Relaxed structures from a DFT study of Ta on Pt's site at the 1/2⟨110⟩ 60° dislocation in Pt (Fm-3m)

They can include metastable forms and reference structures, such as a clean host or a free molecule. Learned potentials proposed many of the starting structures, and made any amorphous part.

The defect in the dipole's cell (Pt629Ta), relaxed in PBEsol with the first 423 atoms held:
630
Lattice="42.2779 0 -0.6929 1.1936 27.1104 0.6847 0 0 8.3149" pbc="T T T"
Pt 40.86 10.074 -0.264
Pt 42.398 12.442 -0.335
Pt 39.259 14.587 -0.259
Pt 14.929 1.365 -0.198
Pt 39.349 7.726 -0.17
Pt 36.134 9.88 -0.16
Pt 37.696 12.225 -0.211
Pt 41.211 3.319 -0.053
Pt 37.839 5.403 -0.083
Pt 34.557 14.402 -0.139
Pt 34.724 0.798 -0.013
Pt 39.685 1.034 0.012
Pt 36.293 3.096 -0.031
Pt 32.961 19.008 -0.016
Pt 28.44 18.987 0.079
Pt 30.981 21.285 0.077
Pt 6.497 8.136 0.16
Pt 23.827 19.183 0.162
Pt 19.104 19.406 0.208
Pt 25.807 21.382 0.175
Pt 20.867 21.591 0.25
Pt 27.601 23.53 0.167
Pt 3.283 10.302 0.276
Pt 32.673 23.462 0.268
Pt 22.611 23.738 0.27
Pt 1.832 7.935 0.397
Pt 3.902 3.552 0.641
Pt 0.425 5.613 0.55
Pt 34.325 25.638 0.584
Pt 2.385 1.282 0.67
Pt 5.384 5.79 0.67
Pt 7.409 1.505 0.841
Pt 36.349 21.351 0.757
Pt 37.831 23.591 0.782
Pt 42.799 23.824 0.782
Pt 39.347 25.862 0.753
Pt 41.306 21.53 0.872
Pt 39.896 19.208 1.022
Pt 40.049 12.33 1.115
Pt 41.607 14.702 1.062
Pt 38.444 16.842 1.143
Pt 12.444 1.446 1.191
Pt 9.064 3.68 1.159
Pt 41.734 7.829 1.162
Pt 38.498 9.97 1.181
Pt 35.341 12.139 1.224
Pt 36.91 14.479 1.191
Pt 14.135 3.605 1.255
Pt 40.266 5.507 1.277
Pt 10.762 5.854 1.346
Pt 36.963 7.631 1.253
Pt 13.284 8.148 1.343
Pt 33.757 16.672 1.294
Pt 35.228 19.006 1.259
Pt 37.2 0.908 1.405
Pt 42.171 1.156 1.377
Pt 38.747 3.204 1.353
Pt 8.763 8.133 1.436
Pt 30.706 18.963 1.42
Pt 2.049 26.11 1.411
Pt 7.009 26.345 1.436
Pt 10.299 10.499 1.458
Pt 11.866 12.784 1.473
Pt 13.451 15.044 1.499
Pt 8.742 15.061 1.545
Pt 15.062 17.283 1.539
Pt 10.327 17.362 1.539
Pt 26.149 19.072 1.509
Pt 7.154 19.589 1.536
Pt 28.346 21.308 1.51
Pt 3.893 21.74 1.505
Pt 8.726 21.892 1.52
Pt 30.121 23.47 1.534
Pt 5.439 24.047 1.453
Pt 5.625 10.413 1.583
Pt 7.17 12.741 1.56
Pt 4.032 14.919 1.631
Pt 5.595 17.263 1.58
Pt 21.477 19.298 1.577
Pt 2.381 19.417 1.591
Pt 16.719 19.502 1.596
Pt 11.931 19.631 1.558
Pt 33.658 21.317 1.557
Pt 23.322 21.483 1.603
Pt 13.566 21.857 1.617
Pt 25.098 23.625 1.606
Pt 10.327 24.161 1.561
Pt 4.186 8.041 1.68
Pt 0.937 10.184 1.742
Pt 2.468 12.557 1.679
Pt 0.869 17.07 1.684
Pt 18.426 21.693 1.653
Pt 20.14 23.853 1.695
Pt 15.229 24.049 1.711
Pt 11.971 26.372 1.709
Pt 16.908 26.219 1.792
Pt 2.878 5.714 1.933
Pt 1.406 3.435 2.005
Pt 35.275 23.471 2.022
Pt 4.893 1.414 2.082
Pt 36.84 25.73 2.113
Pt 41.839 25.987 2.124
Pt 6.46 3.672 2.175
Pt 40.326 23.708 2.189
Pt 42.273 19.314 2.337
Pt 38.853 21.428 2.261
Pt 42.398 12.442 2.437
Pt 40.791 16.959 2.449
Pt 9.943 1.492 2.474
Pt 40.859 10.074 2.507
Pt 39.259 14.587 2.513
Pt 37.541 19.102 2.509
Pt 14.929 1.365 2.573
Pt 8.079 5.824 2.644
Pt 39.349 7.726 2.602
Pt 36.134 9.88 2.612
Pt 37.696 12.225 2.561
Pt 34.557 14.402 2.632
Pt 36.102 16.73 2.608
Pt 36.293 3.096 2.741
Pt 41.211 3.319 2.719
Pt 11.615 3.668 2.662
Pt 37.839 5.403 2.688
Pt 13.394 5.828 2.683
Pt 34.724 0.798 2.759
Pt 39.685 1.034 2.783
Pt 11.017 8.177 2.773
Pt 12.629 10.482 2.798
Pt 14.214 12.732 2.826
Pt 32.961 19.008 2.756
Pt 30.98 21.285 2.848
Pt 2.986 23.939 2.84
Pt 4.534 26.236 2.789
Pt 6.497 8.136 2.932
Pt 7.97 10.47 2.898
Pt 9.519 12.784 2.899
Pt 15.803 14.967 2.87
Pt 11.096 15.078 2.904
Pt 17.423 17.193 2.923
Pt 7.96 17.331 2.938
Pt 12.695 17.344 2.923
Pt 28.44 18.987 2.851
Pt 23.827 19.183 2.934
Pt 4.767 19.512 2.939
Pt 9.541 19.634 2.925
Pt 25.807 21.382 2.947
Pt 1.466 21.637 2.916
Pt 6.312 21.83 2.886
Pt 11.142 21.902 2.95
Pt 27.601 23.53 2.939
Pt 7.883 24.131 2.87
Pt 9.486 26.403 2.935
Pt 3.283 10.302 3.048
Pt 4.817 12.664 3.001
Pt 6.387 15.004 2.968
Pt 3.231 17.173 3.01
Pt 19.104 19.406 2.98
Pt 14.325 19.58 2.967
Pt 20.867 21.591 3.021
Pt 15.994 21.783 3.035
Pt 32.672 23.462 3.04
Pt 22.611 23.738 3.042
Pt 12.779 24.121 3.044
Pt 1.679 14.814 3.077
Pt 17.681 23.958 3.103
Pt 1.832 7.935 3.169
Pt 14.443 26.308 3.173
Pt 0.425 5.613 3.322
Pt 2.385 1.282 3.441
Pt 3.902 3.552 3.412
Pt 5.385 5.79 3.442
Pt 34.325 25.638 3.356
Pt 36.348 21.351 3.529
Pt 39.347 25.862 3.524
Pt 7.409 1.505 3.613
Pt 41.306 21.53 3.643
Pt 37.831 23.591 3.554
Pt 42.799 23.824 3.553
Pt 41.607 14.702 3.833
Pt 39.896 19.208 3.794
Pt 9.064 3.68 3.931
Pt 41.734 7.829 3.933
Pt 40.049 12.33 3.886
Pt 38.444 16.842 3.915
Pt 12.444 1.446 3.963
Pt 14.135 3.605 4.027
Pt 40.266 5.507 4.048
Pt 36.963 7.631 4.025
Pt 38.498 9.97 3.953
Pt 35.341 12.139 3.996
Pt 36.91 14.479 3.962
Pt 35.228 19.006 4.031
Pt 42.171 1.156 4.149
Pt 38.747 3.204 4.125
Pt 10.763 5.854 4.118
Pt 13.284 8.148 4.114
Pt 33.757 16.672 4.065
Pt 37.2 0.908 4.177
Pt 8.763 8.133 4.208
Pt 10.299 10.499 4.23
Pt 11.866 12.784 4.245
Pt 30.706 18.963 4.192
Pt 5.439 24.047 4.225
Pt 2.049 26.11 4.182
Pt 7.009 26.345 4.208
Pt 7.17 12.741 4.331
Pt 13.451 15.044 4.271
Pt 8.742 15.061 4.316
Pt 15.062 17.283 4.311
Pt 10.327 17.362 4.311
Pt 26.149 19.072 4.281
Pt 21.477 19.298 4.349
Pt 7.153 19.589 4.308
Pt 11.931 19.631 4.33
Pt 28.345 21.308 4.282
Pt 33.657 21.317 4.329
Pt 3.893 21.74 4.277
Pt 8.726 21.892 4.292
Pt 30.12 23.47 4.306
Pt 10.327 24.161 4.332
Pt 5.625 10.413 4.355
Pt 2.468 12.557 4.45
Pt 4.032 14.919 4.403
Pt 5.595 17.263 4.352
Pt 2.381 19.417 4.362
Pt 16.719 19.502 4.367
Pt 23.322 21.483 4.375
Pt 18.426 21.693 4.425
Pt 13.566 21.857 4.389
Pt 25.097 23.625 4.377
Pt 4.186 8.041 4.452
Pt 0.937 10.184 4.514
Pt 0.869 17.07 4.456
Pt 20.14 23.853 4.467
Pt 15.229 24.049 4.482
Pt 11.971 26.372 4.48
Pt 16.908 26.219 4.564
Pt 2.878 5.714 4.705
Pt 1.406 3.435 4.777
Pt 35.275 23.471 4.794
Pt 4.894 1.414 4.854
Pt 6.46 3.672 4.947
Pt 36.84 25.729 4.884
Pt 41.839 25.987 4.895
Pt 38.853 21.428 5.033
Pt 40.325 23.708 4.96
Pt 42.273 19.314 5.109
Pt 9.943 1.492 5.246
Pt 42.398 12.442 5.208
Pt 40.791 16.959 5.22
Pt 14.929 1.365 5.345
Pt 40.859 10.074 5.279
Pt 37.696 12.225 5.332
Pt 39.259 14.587 5.284
Pt 37.541 19.102 5.281
Pt 11.615 3.668 5.433
Pt 8.079 5.824 5.416
Pt 39.349 7.726 5.373
Pt 36.134 9.88 5.384
Pt 34.557 14.402 5.404
Pt 36.102 16.73 5.38
Pt 34.724 0.798 5.53
Pt 36.293 3.096 5.513
Pt 41.211 3.319 5.491
Pt 37.839 5.403 5.46
Pt 13.394 5.828 5.455
Pt 11.017 8.177 5.545
Pt 32.961 19.008 5.528
Pt 39.685 1.034 5.555
Pt 12.629 10.482 5.569
Pt 14.214 12.732 5.597
Pt 15.803 14.967 5.641
Pt 28.44 18.987 5.622
Pt 30.98 21.285 5.62
Pt 2.986 23.939 5.612
Pt 7.883 24.131 5.642
Pt 4.534 26.236 5.56
Pt 6.497 8.136 5.703
Pt 7.97 10.47 5.67
Pt 9.519 12.784 5.67
Pt 6.387 15.004 5.739
Pt 11.096 15.078 5.675
Pt 17.423 17.193 5.695
Pt 7.96 17.331 5.71
Pt 12.695 17.344 5.695
Pt 23.827 19.183 5.705
Pt 4.767 19.512 5.711
Pt 9.541 19.634 5.697
Pt 14.325 19.58 5.739
Pt 25.806 21.382 5.718
Pt 1.465 21.637 5.688
Pt 6.312 21.83 5.658
Pt 11.142 21.902 5.722
Pt 27.6 23.529 5.711
Pt 9.486 26.403 5.706
Pt 3.283 10.302 5.819
Pt 4.817 12.664 5.772
Pt 1.679 14.814 5.848
Pt 3.231 17.173 5.782
Pt 19.104 19.406 5.751
Pt 20.867 21.591 5.793
Pt 15.994 21.783 5.807
Pt 32.672 23.462 5.812
Pt 22.61 23.738 5.813
Pt 12.779 24.121 5.815
Pt 1.832 7.935 5.94
Pt 17.68 23.958 5.875
Pt 14.443 26.308 5.944
Pt 0.425 5.613 6.093
Pt 34.325 25.638 6.127
Pt 2.385 1.282 6.213
Pt 3.902 3.552 6.184
Pt 5.385 5.79 6.213
Pt 36.348 21.351 6.3
Pt 37.831 23.591 6.326
Pt 42.799 23.824 6.325
Pt 39.347 25.862 6.296
Pt 7.409 1.505 6.384
Pt 41.306 21.53 6.415
Pt 41.607 14.702 6.605
Pt 39.896 19.208 6.565
Pt 12.444 1.446 6.735
Pt 9.064 3.68 6.702
Pt 41.734 7.829 6.705
Pt 38.498 9.97 6.725
Pt 40.049 12.33 6.658
Pt 36.91 14.479 6.734
Pt 38.444 16.842 6.686
Pt 14.135 3.605 6.798
Pt 40.266 5.507 6.82
Pt 36.963 7.631 6.797
Pt 35.341 12.139 6.768
Pt 33.757 16.672 6.837
Pt 35.228 19.006 6.802
Pt 37.2 0.908 6.948
Pt 42.171 1.156 6.921
Pt 38.747 3.204 6.897
Pt 10.762 5.854 6.889
Pt 13.284 8.148 6.886
Pt 8.763 8.133 6.98
Pt 10.299 10.499 7.002
Pt 11.866 12.784 7.017
Pt 13.451 15.044 7.042
Pt 30.706 18.962 6.963
Pt 3.893 21.74 7.048
Pt 5.439 24.047 6.996
Pt 2.049 26.11 6.954
Pt 7.009 26.345 6.979
Pt 5.625 10.413 7.126
Pt 7.17 12.741 7.103
Pt 8.742 15.061 7.088
Pt 5.595 17.263 7.123
Pt 15.062 17.283 7.083
Pt 10.327 17.362 7.083
Pt 26.149 19.072 7.053
Pt 21.477 19.298 7.12
Pt 2.381 19.417 7.134
Pt 16.719 19.502 7.139
Pt 7.153 19.589 7.08
Pt 11.931 19.631 7.101
Pt 28.345 21.308 7.054
Pt 33.657 21.317 7.101
Pt 23.322 21.483 7.147
Pt 8.726 21.892 7.063
Pt 30.12 23.47 7.078
Pt 25.097 23.625 7.149
Pt 10.327 24.161 7.104
Pt 4.186 8.041 7.224
Pt 2.468 12.557 7.222
Pt 4.032 14.919 7.174
Pt 0.869 17.07 7.227
Pt 18.426 21.693 7.196
Pt 13.566 21.857 7.16
Pt 20.14 23.853 7.239
Pt 0.937 10.184 7.286
Pt 15.229 24.049 7.254
Pt 16.908 26.219 7.336
Pt 11.971 26.372 7.252
Pt 1.406 3.435 7.549
Pt 2.878 5.714 7.477
Pt 4.893 1.414 7.625
Pt 35.275 23.471 7.566
Pt 6.46 3.672 7.718
Pt 40.325 23.708 7.732
Pt 36.84 25.729 7.656
Pt 41.839 25.987 7.667
Pt 38.853 21.428 7.804
Pt 42.273 19.314 7.88
Pt 9.943 1.492 8.018
Pt 40.791 16.959 7.992
Pt 37.541 19.102 8.053
Pt 11.615 3.668 8.205
Pt 8.079 5.824 8.187
Pt 13.393 5.828 8.227
Pt 36.102 16.73 8.152
Pt 11.017 8.177 8.317
Pt 12.629 10.482 8.341
Pt 4.533 26.236 8.332
Pt 7.97 10.47 8.442
Pt 14.214 12.732 8.369
Pt 9.519 12.784 8.442
Pt 15.803 14.967 8.413
Pt 11.096 15.078 8.447
Pt 6.312 21.83 8.429
Pt 2.986 23.939 8.384
Pt 7.883 24.131 8.414
Pt 4.817 12.664 8.544
Pt 6.387 15.004 8.511
Pt 17.423 17.193 8.467
Pt 7.96 17.331 8.482
Pt 12.695 17.344 8.467
Pt 4.767 19.512 8.483
Pt 9.541 19.634 8.468
Pt 14.325 19.58 8.511
Pt 1.465 21.637 8.46
Pt 11.142 21.902 8.493
Pt 9.485 26.403 8.478
Pt 1.679 14.814 8.62
Pt 3.231 17.173 8.554
Pt 15.994 21.783 8.578
Pt 17.68 23.958 8.647
Pt 12.779 24.121 8.587
Pt 14.443 26.308 8.716
Pt 24.832 0.913 -0.367
Pt 29.764 0.765 -0.282
Pt 19.888 1.141 -0.293
Pt 26.51 3.076 -0.286
Pt 28.158 5.288 -0.186
Pt 23.303 5.44 -0.228
Pt 31.402 2.981 -0.139
Pt 33.008 5.249 -0.096
Pt 29.816 7.508 -0.142
Pt 25.009 7.64 -0.133
Pt 34.583 7.553 -0.112
Pt 31.406 9.777 -0.118
Pt 26.673 9.861 -0.129
Pt 28.279 12.095 -0.079
Pt 32.985 12.081 -0.123
Pt 23.574 12.288 -0.056
Pt 29.862 14.355 -0.053
Pt 25.168 14.498 0.009
Pt 31.428 16.642 -0.038
Pt 20.49 14.743 0.06
Pt 26.768 16.725 0.053
Pt 22.11 16.967 0.122
Pt 29.295 25.684 0.235
Pt 24.327 25.876 0.279
Pt 19.376 26.112 0.375
Pt 27.292 0.826 1.027
Pt 22.361 1.024 1.048
Pt 17.407 1.259 1.142
Pt 24.057 3.185 1.099
Pt 28.95 3.017 1.153
Pt 19.129 3.396 1.152
Pt 30.59 5.239 1.243
Pt 25.729 5.381 1.189
Pt 20.881 5.551 1.179
Pt 15.932 5.751 1.247
Pt 27.381 7.56 1.242
Pt 22.646 7.733 1.229
Pt 32.246 0.74 1.261
Pt 33.846 3.011 1.324
Pt 35.42 5.311 1.309
Pt 32.192 7.507 1.27
Pt 17.895 7.949 1.264
Pt 29.031 9.791 1.269
Pt 33.768 9.811 1.255
Pt 24.31 9.916 1.276
Pt 19.612 10.169 1.298
Pt 30.632 12.063 1.289
Pt 25.925 12.156 1.32
Pt 32.21 14.358 1.292
Pt 14.957 10.408 1.369
Pt 21.237 12.394 1.355
Pt 16.559 12.637 1.41
Pt 27.514 14.401 1.366
Pt 22.83 14.614 1.422
Pt 29.097 16.658 1.394
Pt 18.149 14.86 1.466
Pt 24.441 16.836 1.477
Pt 19.771 17.084 1.527
Pt 26.806 25.77 1.622
Pt 31.793 25.647 1.724
Pt 21.85 25.992 1.714
Pt 24.826 0.921 2.405
Pt 29.761 0.766 2.489
Pt 19.874 1.129 2.478
Pt 26.501 3.097 2.493
Pt 21.586 3.27 2.501
Pt 31.4 2.982 2.634
Pt 16.641 3.509 2.587
Pt 28.174 5.274 2.582
Pt 23.33 5.467 2.552
Pt 18.421 5.652 2.591
Pt 29.792 7.507 2.636
Ta 25.012 7.639 2.606
Pt 20.257 7.839 2.62
Pt 26.654 9.823 2.649
Pt 32.985 12.08 2.648
Pt 33.005 5.249 2.674
Pt 34.577 7.552 2.657
Pt 15.574 8.061 2.685
Pt 31.398 9.777 2.653
Pt 21.944 10.057 2.666
Pt 17.283 10.294 2.717
Pt 28.285 12.103 2.693
Pt 23.579 12.26 2.72
Pt 29.868 14.367 2.719
Pt 31.429 16.645 2.734
Pt 18.9 12.515 2.767
Pt 25.17 14.486 2.78
Pt 20.491 14.739 2.831
Pt 26.768 16.723 2.824
Pt 22.111 16.961 2.891
Pt 29.291 25.69 3.004
Pt 24.326 25.876 3.05
Pt 19.372 26.109 3.146
Pt 27.29 0.826 3.795
Pt 22.357 1.021 3.819
Pt 17.407 1.259 3.916
Pt 28.952 3.015 3.93
Pt 24.053 3.181 3.871
Pt 19.127 3.395 3.924
Pt 25.728 5.374 3.932
Pt 20.876 5.548 3.948
Pt 32.247 0.741 4.032
Pt 30.589 5.24 4.02
Pt 15.931 5.75 4.017
Pt 32.192 7.506 4.039
Pt 27.382 7.553 3.987
Pt 22.647 7.726 3.977
Pt 17.895 7.949 4.032
Pt 29.029 9.789 4.039
Pt 33.768 9.811 4.025
Pt 24.31 9.913 4.025
Pt 33.847 3.011 4.095
Pt 35.42 5.311 4.079
Pt 19.612 10.169 4.076
Pt 14.957 10.408 4.14
Pt 30.632 12.062 4.06
Pt 25.924 12.153 4.089
Pt 21.238 12.392 4.13
Pt 27.513 14.399 4.137
Pt 32.211 14.358 4.065
Pt 16.559 12.637 4.181
Pt 22.829 14.614 4.191
Pt 18.149 14.861 4.237
Pt 29.096 16.656 4.167
Pt 24.441 16.836 4.246
Pt 19.771 17.084 4.297
Pt 26.804 25.77 4.392
Pt 31.794 25.647 4.495
Pt 21.848 25.991 4.487
Pt 24.829 0.913 5.177
Pt 19.886 1.14 5.25
Pt 29.765 0.764 5.26
Pt 26.512 3.07 5.273
Pt 21.594 3.279 5.273
Pt 23.3 5.435 5.33
Pt 25.011 7.629 5.341
Pt 31.403 2.981 5.407
Pt 16.64 3.509 5.359
Pt 33.008 5.249 5.445
Pt 28.159 5.286 5.353
Pt 18.411 5.652 5.363
Pt 29.814 7.508 5.415
Pt 34.583 7.553 5.426
Pt 20.235 7.838 5.4
Pt 31.406 9.777 5.424
Pt 26.671 9.855 5.429
Pt 21.958 10.047 5.435
Pt 32.986 12.081 5.419
Pt 15.568 8.06 5.454
Pt 17.282 10.295 5.489
Pt 28.278 12.093 5.464
Pt 23.575 12.281 5.498
Pt 18.899 12.518 5.54
Pt 29.862 14.354 5.49
Pt 31.428 16.642 5.505
Pt 25.167 14.497 5.552
Pt 20.489 14.743 5.601
Pt 26.768 16.725 5.595
Pt 22.11 16.968 5.661
Pt 29.294 25.685 5.773
Pt 24.325 25.875 5.822
Pt 19.375 26.112 5.919
Pt 27.304 0.802 6.568
Pt 22.361 1.021 6.591
Pt 24.06 3.171 6.642
Pt 17.41 1.259 6.687
Pt 28.951 3.017 6.699
Pt 19.124 3.396 6.696
Pt 25.734 5.356 6.717
Pt 20.861 5.547 6.721
Pt 32.248 0.74 6.804
Pt 30.591 5.24 6.789
Pt 15.925 5.75 6.79
Pt 32.217 7.508 6.812
Pt 27.402 7.561 6.772
Pt 22.626 7.728 6.762
Pt 17.871 7.948 6.806
Pt 29.041 9.792 6.811
Pt 33.773 9.814 6.798
Pt 24.307 9.939 6.808
Pt 19.613 10.171 6.844
Pt 30.633 12.061 6.831
Pt 32.209 14.357 6.836
Pt 33.848 3.011 6.867
Pt 35.42 5.312 6.851
Pt 14.957 10.408 6.912
Pt 25.922 12.173 6.862
Pt 21.238 12.399 6.899
Pt 27.513 14.404 6.909
Pt 29.097 16.655 6.938
Pt 16.558 12.637 6.953
Pt 22.824 14.639 6.964
Pt 18.149 14.862 7.009
Pt 24.443 16.845 7.019
Pt 19.772 17.085 7.069
Pt 26.804 25.765 7.164
Pt 31.793 25.648 7.267
Pt 21.849 25.994 7.258
Pt 21.596 3.281 8.044
Pt 16.641 3.509 8.131
Pt 18.413 5.653 8.136
Pt 20.234 7.838 8.155
Pt 15.569 8.06 8.231
Pt 21.957 10.051 8.209
Pt 17.283 10.295 8.261
Pt 18.899 12.518 8.309

The defect in the perfect supercell (Pt242Ta), relaxed in PBEsol with the first 39 atoms held:
243
Lattice="21.6026 0 1.3858 12.0015 20.3671 1.3858 0 0 8.3149" pbc="T T T"
Pt 7.201 6.789 1.386
Pt 8.801 9.052 1.386
Pt 8.001 4.526 2.772
Pt 9.601 6.789 2.772
Pt 6.401 9.052 2.772
Pt 11.201 9.052 2.772
Pt 25.603 9.052 2.772
Pt 17.602 11.315 2.772
Pt 22.403 11.315 2.772
Pt 19.202 13.578 2.772
Pt 20.803 15.841 2.772
Pt 7.201 6.789 4.157
Pt 8.801 9.052 4.157
Pt 20.002 11.315 4.157
Pt 21.603 13.578 4.157
Pt 8.001 4.526 5.543
Pt 9.601 6.789 5.543
Pt 6.401 9.052 5.543
Pt 11.201 9.052 5.543
Pt 25.603 9.052 5.543
Pt 17.602 11.315 5.543
Pt 22.403 11.315 5.543
Pt 19.202 13.578 5.543
Pt 20.803 15.841 5.543
Pt 7.201 6.789 6.929
Pt 8.801 9.052 6.929
Pt 20.002 11.315 6.929
Pt 21.603 13.578 6.929
Pt 8.001 4.526 8.315
Pt 9.601 6.789 8.315
Pt 6.401 9.052 8.315
Pt 11.201 9.052 8.315
Pt 25.603 9.052 8.315
Pt 17.602 11.315 8.315
Pt 22.403 11.315 8.315
Pt 19.202 13.578 8.315
Pt 20.803 15.841 8.315
Pt 20.002 11.315 9.701
Pt 21.603 13.578 9.701
Pt 2.417 -0.002 1.392
Pt 7.21 0.001 1.383
Pt 12.001 0.002 1.38
Pt 16.828 0.002 1.369
Pt 18.411 2.241 1.369
Pt 4.004 2.26 1.386
Pt 8.803 2.266 1.384
Pt 13.602 2.263 1.384
Pt 5.6 4.525 1.385
Pt 10.403 4.527 1.385
Pt 15.204 4.53 1.385
Pt 12.002 6.789 1.385
Pt 16.802 6.792 1.382
Pt 13.6 9.054 1.384
Pt 10.4 11.317 1.385
Pt 15.203 11.315 1.385
Pt 12.001 13.577 1.383
Pt 13.6 15.84 1.387
Pt 19.203 0.001 2.734
Pt 4.828 0 2.771
Pt 9.598 0 2.767
Pt 14.388 0.002 2.774
Pt 1.607 2.26 2.772
Pt 6.407 2.266 2.772
Pt 11.201 2.265 2.769
Pt 16.008 2.261 2.765
Pt 20.808 2.27 2.778
Pt 3.202 4.524 2.772
Pt 12.804 4.526 2.77
Pt 17.598 4.541 2.775
Pt 22.405 4.527 2.771
Pt 4.8 6.789 2.772
Pt 14.4 6.792 2.768
Pt 19.201 6.791 2.77
Pt 24.003 6.789 2.771
Pt 16 9.059 2.768
Pt 20.803 9.051 2.771
Pt 8.001 11.317 2.77
Pt 12.803 11.309 2.769
Pt 27.204 11.314 2.772
Pt 9.604 13.577 2.77
Pt 14.403 13.577 2.77
Pt 24.002 13.579 2.772
Pt 28.803 13.58 2.769
Pt 11.207 15.828 2.776
Pt 16 15.842 2.772
Pt 25.606 15.843 2.768
Pt 30.406 15.851 2.768
Pt 12.797 18.109 2.769
Pt 17.606 18.103 2.77
Pt 22.405 18.105 2.769
Pt 27.212 18.111 2.766
Pt 31.998 18.129 2.755
Pt 2.414 -0.001 4.15
Pt 7.205 -0.001 4.159
Pt 11.975 0.001 4.154
Pt 16.805 0 4.153
Pt 21.599 0.002 4.156
Pt 4.003 2.26 4.158
Pt 8.802 2.265 4.157
Pt 13.6 2.262 4.154
Pt 18.406 2.263 4.154
Pt 5.599 4.525 4.158
Pt 10.402 4.526 4.156
Pt 15.204 4.529 4.154
Pt 19.999 4.532 4.156
Pt 12.001 6.788 4.156
Pt 16.793 6.815 4.155
Pt 21.602 6.79 4.157
Pt 13.601 9.05 4.156
Pt 18.404 9.057 4.156
Pt 23.203 9.052 4.158
Pt 10.399 11.31 4.157
Pt 15.201 11.318 4.157
Pt 24.803 11.316 4.157
Pt 12.01 13.553 4.157
Pt 16.802 13.58 4.157
Pt 26.403 13.579 4.155
Pt 13.6 15.839 4.157
Pt 18.401 15.841 4.157
Pt 23.205 15.842 4.155
Pt 28.003 15.841 4.153
Pt 15.204 18.106 4.157
Pt 20.002 18.102 4.156
Pt 24.801 18.108 4.154
Pt 29.6 18.098 4.16
Pt 4.802 -0.001 5.545
Pt 9.593 -0.001 5.543
Pt 14.386 0.003 5.532
Pt 1.592 2.258 5.544
Pt 6.399 2.263 5.544
Pt 11.198 2.264 5.542
Pt 16.007 2.26 5.54
Pt 20.807 2.27 5.535
Pt 3.198 4.524 5.544
Pt 12.803 4.525 5.54
Pt 17.597 4.541 5.533
Pt 22.403 4.527 5.543
Pt 4.803 6.788 5.542
Pt 14.4 6.791 5.542
Pt 19.2 6.791 5.541
Pt 24.003 6.789 5.544
Pt 16 9.059 5.543
Pt 20.803 9.051 5.543
Pt 8 11.317 5.543
Pt 12.803 11.309 5.545
Pt 27.203 11.316 5.542
Pt 9.603 13.577 5.542
Pt 14.403 13.576 5.544
Pt 24.003 13.579 5.542
Pt 28.804 13.578 5.541
Pt 11.206 15.828 5.535
Pt 15.999 15.842 5.542
Pt 25.602 15.843 5.54
Pt 30.408 15.836 5.54
Pt 12.796 18.108 5.543
Pt 17.603 18.103 5.543
Pt 22.398 18.101 5.541
Pt 27.197 18.108 5.538
Pt 32 18.105 5.54
Pt 19.201 0.001 5.574
Pt 7.201 -0.001 6.929
Pt 11.999 0.001 6.926
Pt 16.826 0.002 6.937
Pt 21.577 0 6.94
Pt 18.408 2.24 6.938
Pt 3.994 2.259 6.93
Pt 8.799 2.265 6.929
Pt 13.599 2.263 6.923
Pt 5.598 4.525 6.929
Pt 10.402 4.526 6.928
Pt 15.203 4.529 6.923
Pt 20 4.518 6.928
Pt 12.001 6.788 6.928
Pt 16.802 6.792 6.928
Pt 21.603 6.788 6.929
Pt 13.599 9.053 6.928
Pt 18.403 9.051 6.929
Pt 23.202 9.054 6.928
Pt 10.4 11.316 6.929
Pt 15.203 11.314 6.929
Pt 24.803 11.316 6.928
Pt 12.002 13.576 6.929
Pt 16.802 13.579 6.929
Pt 26.403 13.579 6.928
Pt 13.6 15.839 6.926
Pt 18.401 15.84 6.929
Pt 23.204 15.842 6.928
Pt 28.002 15.841 6.926
Pt 15.202 18.105 6.926
Pt 20.001 18.101 6.929
Pt 24.801 18.107 6.925
Pt 29.598 18.099 6.917
Pt 4.804 -0.001 8.314
Pt 9.601 0.001 8.312
Pt 14.411 0.005 8.31
Ta 19.202 0.001 8.311
Pt 20.783 2.237 8.314
Pt 1.593 2.257 8.315
Pt 6.4 2.263 8.314
Pt 11.202 2.264 8.313
Pt 15.992 2.271 8.31
Pt 3.199 4.525 8.315
Pt 12.805 4.526 8.312
Pt 17.603 4.518 8.312
Pt 22.409 4.535 8.315
Pt 4.803 6.788 8.316
Pt 14.401 6.792 8.313
Pt 19.203 6.783 8.313
Pt 24.011 6.799 8.315
Pt 16.001 9.053 8.313
Pt 20.802 9.05 8.314
Pt 8.001 11.317 8.314
Pt 12.801 11.315 8.314
Pt 27.203 11.312 8.313
Pt 9.6 13.585 8.313
Pt 14.402 13.576 8.314
Pt 24.001 13.579 8.313
Pt 28.802 13.58 8.313
Pt 15.998 15.841 8.314
Pt 25.605 15.842 8.312
Pt 11.2 15.851 8.312
Pt 30.405 15.851 8.312
Pt 12.811 18.098 8.313
Pt 17.602 18.103 8.314
Pt 22.404 18.104 8.313
Pt 27.211 18.111 8.31
Pt 31.996 18.129 8.324
Pt 14.393 20.364 8.315
Pt 21.578 0 9.687
Pt 20.001 4.518 9.698
Pt 21.604 6.788 9.699
Pt 18.403 9.051 9.699
Pt 23.203 9.055 9.701
Pt 24.802 11.314 9.7
Pt 16.802 13.579 9.7
Pt 26.396 13.568 9.699
Pt 18.401 15.841 9.7
Pt 23.206 15.843 9.699
Pt 27.998 15.834 9.697
Pt 15.204 18.105 9.702
Pt 20.005 18.102 9.699
Pt 24.811 18.108 9.697
Pt 29.623 18.132 9.696
